DFT results

Crystal & Symmetry & Case & Theory & Remark & Result & measured \\
\hline
TaNb₂WS₈ & Pmm2, no. 25 & P incorporated on the S sublattice (next to 1 Nb and 2 Ta), 1 of 16 replaced & r²SCAN+rVV10 & - & electronic density of states near the Fermi level (within about 0.4 eV) 0.498 states/eV per atom & - \\
In₄P₃Sb & R3m, no. 160 & - & r2SCAN & - & a-axis length 4.286 angstrom; c-axis lattice parameter 42.19 angstrom & - \\
In₂Sb₄S₈ClF & Cm, no. 8 & - & r²SCAN+D4 & - & theoretical energy gap 1.7 eV & - \\
HfNiRu₅Zn & Amm2, no. 38 & - & r2SCAN & - & crystal density 11.94 g cm⁻³; average nearest-neighbour interatomic distance 2.600 angstrom; a-axis length 4.325 angstrom; cell parameter along the b axis 5.496 angstrom; c-axis lattice parameter 9.455 angstrom; average distance d_avg from Ni to the 12 nearest atoms 2.714 angstrom & - \\
LuPb₂ & I4/mmm, no. 139 & - & HLE17 & - & electronic density of states near the Fermi level (within about 0.2 eV) 0.802 states/eV per atom; average Fermi velocity 6.999 10⁵ m/s & - \\
Ge3S2I2 & C2/m & sheet, 1 layer & r²SCAN+rVV10 & - & average electron effective mass 0.16 m0 & - \\
InGaAl₁₀Sb₂As₁₀ & Fmm2, no. 42 & - & PBEsol & - & mixing enthalpy with respect to Pmm2 InAl₅SbAs₅ and Pmm2 GaAl₅SbAs₅ 0.323 meV/atom & - \\
CuPN₂ & I4̄2d, no. 122 & Be incorporated on the Cu sublattice, 1 of 8 replaced & HSE06 & doubtful: it includes the strain energy of another functional's geometry & energy of substitution 1.5 eV & - \\
MgLa₃Zn₄(101̄0) surface & R3̄m, no. 166 & 5.8 Å thin film & PET-OMat-S (machine-learned potential) & - & specific surface energy 0.8 J/m^2 & - \\
β-BiF₃(100) surface & - & 16.3 Å thin film & PBEsol & - & specific surface energy 0.5 J/m^2 & - \\
MnGaGe & P4/nmm, no. 129 & - & r2SCAN & - & electronic density of states near the Fermi level (within about 0.4 eV) 0.459 states/eV per atom; spin polarization near EF -18.26 %; largest on-site spin moment 3.319 Bohr magnetons & ordered moment = 1.66 μB (Cu2Sb type, for Mn, M(I) site) \\
Pt₂Al₃ & P3̄m1, no. 164 & vanadium incorporated on the Al sublattice (11-fold site), 1 of 27 replaced & r2SCAN & - & electronic density of states near the Fermi level (within about 0.4 eV) 0.214 states/eV per atom; spin polarization near EF 13.90 % & - \\
YSc₂Te₄(001) surface & C2/m, no. 12 & 19.2 Å thin film & OFR2 & - & work function Φ 4.6 eV & - \\
orthorhombic Cu₂ZnGeS₄ & - & Co incorporated on the Cu sublattice, 12.5% Co doping & PBEsol & - & net magnetic moment of the simulation cell (spin only) 2 Bohr magnetons; largest on-site spin moment 1.553 Bohr magnetons & - \\
In5Ga3N8 & Pm & neutral In vacancy (site 2 of 5), 32-atom cell, from the pure elements & HSE06 & - & energy of formation 6.1 eV & - \\
Mg₇CdSi₄ & P4̄3m, no. 215 & - & PBEsol & - & optical reflectance for 589 nm light 56.77 %; n(589 nm) 6.663; extinction coefficient at 589 nm 1.712; n(193 nm) 0.347; extinction coefficient at 193 nm 2.028 & - \\
Y2Pd5Si2 & P4/mmm & As substituting for Si, 1 in 8 & MACE-MPA-0 (machine-learned potential) & - & energy of substitution 0.3 eV & - \\
Fr2NaAlCl6 & Fm-3m & Ca substituting for Na, 1 in 4 & r2SCAN & - & energy of substitution 0.7 eV & - \\
BaCu₂Ga₅(010) surface & Immm, no. 71 & 10.6 Å thin film & HSE06 & - & electronic density of states near the Fermi level (within about 0.2 eV) 0.269 states/eV per atom & - \\
Cd2SSe & Pmmn & (100) surface, 5.8 Å film & rMS-RPBEl & doubtful: it includes the strain energy of another functional's geometry & specific surface energy 0.6 J/m^2 & - \\
Ru₆NiCu₂Al₅ & P4mm, no. 99 & - & HSE12s & - & electronic density of states near the Fermi level (within about 0.4 eV) 0.699 states/eV per atom & - \\
Sr3V2O8 & R-3m & P substituting for O (5-fold site), 1 in 32 & r²SCAN+D3(BJ)-ATM & - & energy of substitution 6.6 eV & - \\
BaAgSF & P4/nmm, no. 129 & Se incorporated on the S sublattice, 1 of 8 replaced & HSE06 & - & theoretical max. energy gap near EF 2.510 eV; theoretical energy gap between occupied and unoccupied states 2.510 eV & - \\
FeSn₂ & I4/mcm, no. 140 & Ti incorporated on the Fe sublattice, 1 of 8 replaced & PET-OMat-S (machine-learned potential) & not the ground state & energy of substitution -0.6 eV & - \\